DFT-LDA predicts that Sn2PbSi5 (Cm) has a cell volume per atom of 24 Å³/atom.
SevenNet-0+D3(BJ) (machine-learned potential) gives Lu2ScInGaN5 (Imm2) a cell volume per atom of 12 Å³/atom.
HSE predicts that SrZrN2 (R-3m) has a cell volume per atom of 14 Å³/atom.
r²SCAN+D3(BJ)-ATM+SOC predicts that ZrTaSn2S8 (C2/m) has a cell volume per atom of 23 Å³/atom.
HSE06+D3(BJ) predicts that SnBr2I2 (C2/c) has a cell volume per atom of 39 Å³/atom.
MACE-MPA-0 (machine-learned potential) predicts that HfRuCoAl (F-43m) has a cell volume per atom of 15 Å³/atom.
HSE gives AgMnInS3 (P1) (biaxially strained by -1% in the (001) plane) a cell volume per atom of 24 Å³/atom.
HSE gives Y2Ir2In (Immm) a cell volume per atom of 21 Å³/atom.
DFT-LDA gives ordered In0.5GaAl0.5O3 (R-3) a cell volume per atom of 10 Å³/atom.
r²SCAN gives Sn4SSe3 (R-3m) (-3.6% uniaxial strain along [1-100]) a cell volume per atom of 26 Å³/atom.
Stillinger-Weber (force field) gives CdZn2S3 (I-4m2) (biaxially strained by +3% in the (001) plane) a cell volume per atom of 22 Å³/atom.
GGA-PBEsol predicts that Na2YScSeS3 (Pm) has a cell volume per atom of 22 Å³/atom.
GGA-PBEsol predicts that WRuCu2 (Amm2) has a cell volume per atom of 13 Å³/atom.
r²SCAN gives zinc silicon arsenide (R3m) (biaxially strained by -1% in the (11-20) plane) a cell volume per atom of 22 Å³/atom.
GGA-PBEsol predicts that TiPtSi (P63mc) has a cell volume per atom of 15 Å³/atom.
PET-OMAD-S (machine-learned potential) predicts that ordered Cd0.25Zn0.75Se (R3m) (biaxially strained by -2.4% in the (11-20) plane) has a cell volume per atom of 23 Å³/atom.